Computed values

We ran mBEEF on rock-salt strontium monoselenide (-1.2% biaxial strain in the (001) plane) and found that its strain energy per atom is 3.605 meV per atom and its mean biaxial stress (tension positive) is -1.391 GPa.

We ran PET-OMat-S (machine-learned potential) on Zr2CoSi2 (C2/m) (-3% uniaxial strain along [100], other dimensions held) and found that its strain energy per atom is 12.83 meV per atom and its uniaxial stress σ (positive in tension) is -8.837 GPa.

We ran MACE-MPA-0+D3(BJ) (machine-learned potential) on monoclinic hafnium trisulphide (P21/m) (+3.6% shear strain between [100] and [010]) and found that its strain energy per atom is 2.762 meV per atom and its stress in shear is 1.241 GPa.

When orthorhombic PbSnSeS (Pmm2) (+1% biaxial strain in the (100) plane) is calculated with AM05, the strain energy per atom is 1.381 meV per atom and the mean biaxial stress (tension positive) is 0.858 GPa.

We ran r2SCAN on AlP (P42/mnm) (-3% uniaxial strain along [001]) and found that its strain energy per atom is 8.705 meV per atom and its uniaxial stress σ (positive in tension) is -4.358 GPa.

When rhombohedral InGaPAs (R3m) (-3% biaxial strain in the (0001) plane) is calculated with r2SCAN, the strain energy per atom is 21.50 meV per atom and the mean biaxial stress (tension positive) is -4.952 GPa.

We ran r2SCAN+D4 on PoTeSe4 (P2/m) (+5.4% shear strain between [100] and [010]) and found that its strain energy per atom is 7.529 meV per atom and its stress in shear is 1.550 GPa.

We ran rVV10 on laitakarite (Bi4Se3) (R-3m) (-4.5% uniaxial strain along [1-100], other dimensions held) and found that its strain energy per atom is 15.33 meV per atom and its uniaxial stress σ (positive in tension) is -3.613 GPa.

We ran r2SCAN on CsCdTlCl6 (P312) (+1.5% biaxial strain in the (0001) plane) and found that its strain energy per atom is 1.476 meV per atom and its mean biaxial stress (tension positive) is 0.453 GPa.

When MgZnSe2 (R-3m) (-1% biaxial strain in the (0001) plane) is calculated with AM05, the strain energy per atom is 2.161 meV per atom and the mean biaxial stress (tension positive) is -1.510 GPa.

We ran optB88-vdW on tetragonal AgCuAl2Te4 (I-4) (+1% biaxial strain in the (100) plane) and found that its strain energy per atom is 1.036 meV per atom and its mean biaxial stress (tension positive) is 0.539 GPa.

We ran Stillinger-Weber (force field) on trigonal Zn3S2Te (P3m1) (-1.5% biaxial strain in the (0001) plane, other dimensions held) and found that its strain energy per atom is 9.747 meV per atom and its mean biaxial stress (tension positive) is -4.750 GPa.